Simulation summary

cubic molybdenum silicide Mo3Si [Pm-3n, cubic], Au diffusion via vacancies, on the Mo sublattice, in a pair with one Mo vacancy | r2SCAN meta-GGA | Bader charge of Au (in the lowest state): -0.78 e | magnetic moment of Au (in the lowest state): 0 μB | relaxation volume (in the lowest state): -4.2 Å³ | shortest Au-Si distance (in the lowest state): 2.56 Å | shortest Au-Mo distance (in the lowest state): 2.87 Å
the gas-phase dissociation V(NtBu)H3⁺ (rearranged) → VH3⁺ (rearranged) + NtBu | ωB97M-V//ωB97X-D3(BJ) (remark: not checked against measurements; unsure, as CCSD(T) disagrees; spin-contaminated; lacks the spin-orbit correction) | dissociation energy at 0 K: 4.55 eV
B1 MgO, Li–Ti complex (Li_Mg–Ti_Mg), charge +1, atom: Li with 6 O at 2.06 to 2.25 Å, part of the defect | PBEsol ΔSCF on r2SCAN geometries (remark: such values missed their lab check, which had only other elements) | core-level Li 1s binding-energy shift (relative to Li on Mg's site at charge -1): 0.83 eV
diamond-cubic Ge, Ga–N complex (Ga_Ge–N_Ge), at the measured lattice, charge -1, spin 1/2, about C3v symmetry, nucleus: Ge with 4 Ge at 2.45 to 2.48 Å, 4.21 Å from the atom with the most spin, mean of 6 alike | r2SCAN on HSE06 geometries (remark: the cell is far too small for this state; sensitive to the k-mesh; rough, as it's sensitive to the k-mesh; the isotropic part lacks core polarization) | isotropic ⁷³Ge hyperfine coupling a: -20.1 MHz | axial ⁷³Ge hyperfine coupling b (A∥ = a + 2b): -0.64 MHz
Ni atom dissolved interstitially in amorphous LaAlO3, charge q = +3, EF − E_VBM = Eg/2, mean of the per-cell minimum-energy sites | r2SCAN meta-GGA (remark: not checked against measurements; a learned potential made the glass) | solution energy (against bulk Ni): 2.77 eV | solution energy (against a free Ni atom): -1.82 eV
(0001) face of ruthenium with 25% of its hcp hollows filled by oxygen in a 2×2 superstructure, Br atom (bonded to Ti, and to 2 Ru of the surface; Br-Ti 2.86 Å, Br-surface Ru 2.61 to 2.62 Å) of intact adsorbed TiBr4, surface coverage 0.99 nm⁻² | RPBE ΔSCF on r2SCAN+rVV10 geometries (remark: not checked against measurements; partly dissociated, with a bond stretched by over 18%; at best metastable, as a reacted form is lower; a bond of the surface opens) | core-level Br 3d5/2 binding-energy shift (relative to Br bonded to Ti in gaseous TiBr4, after adding the adsorbate-free surface's work function): -1.87 eV
a shorted capacitor of wurtzite Al0.75Y0.25N (0001) between Hf(0001) electrodes, 8 cation planes thick, ordered alloy with zigzag chains of the rarer cation, hcp Hf strained to fit the film, single domain, at the interface that the polarization points toward | r2SCAN+rVV10 (remark: not checked against measurements; the electrode is strained by up to 5.0%; an interface reacted) | distance from the film's outermost cations to the electrode's first plane: 2.48 Å | buckling of the electrode's first plane: 0.16 Å | Bader charge of the nearer half of the electrode: 6.38 e/nm² | mean Bader charge of the film's outermost N: -2.21 e | greatest height of the film's N beyond its outermost cations: 2.29 Å
one excess Pd atom in hydrogenated a-SiCN at 39 at.% H, charge state 0, averaged over the lowest-energy site in each cell | DD-PBE0 on r2SCAN geometries (remark: not checked against measurements; the glass is a bond-switching model) | solution energy (against a free Pd atom): -2.33 eV